DFT results

HISS gives Pd on Hf's site in monoclinic HfO2 in P21/c (net spin 0 μB at charge 0 and 1 μB at charge -1) (remark: such values missed their lab check) a relaxation energy (charge 0, from the geometry of charge -1) of 1.31 eV, a Huang Rhys factor (charge 0, from the geometry of charge -1) of 26, an effective phonon energy (charge 0, along the 0/-1 configuration coordinate) of 45 meV, a relaxation energy (charge -1, from the geometry of charge 0) of 1.39 eV, a Huang Rhys factor (charge -1, from the geometry of charge 0) of 30 and an effective phonon energy (charge -1, along the 0/-1 configuration coordinate) of 41 meV.